Simulation summary

Within r2SCAN+rVV10 with HSE06 band edges, WC(11-20) on top of SrZnO2(001) (remark: this method failed a lab check: a barrier's change between two metals on one substrate) is found to have an electron barrier of 0.69 eV and a hole barrier of 3.17 eV.

Pm-3m NiAl(110) on Pnma LaScO3(100) was studied in r2SCAN+rVV10 with HSE06 band edges (remark: this method failed a lab check: a barrier's change between two metals on one substrate), where its electron barrier equals 2.30 eV and its hole barrier equals 3.54 eV.